Calculations on tetragonal Sc2AsPO8 (space group I-4m2) (+3% uniaxial strain along [100]) with GGA-PBE yield a computed Eg^dir of 3.868 eV.